First-principles data

Within ωB97M-V//ωB97X-D3(BJ), gaseous Zr(NMe2)3 (name: tris(dimethylamido)zirconium) (remark: more diffuse functions might bind the anion more) is found to have a Zr-centred 4d character of the orbital holding the additional electron in the structurally relaxed anion of 52 %, a Zr-centred 5s character of the orbital holding the additional electron in the structurally relaxed anion of 36 %, a proportion of the added electron's orbital lying outside the occupied shells of the free atoms at the optimized anion geometry of 7 % and a root-mean-square (RMS) radius of the orbital occupied by the extra electron in the geometry-optimized anion of 2.6 Å.